{"formula": "CsCl-type ZrRu", "case": "(111) facet, Ru-terminated, with Zr beneath", "xc": "DFT (r2SCAN)", "work function φ [eV]": 4.01}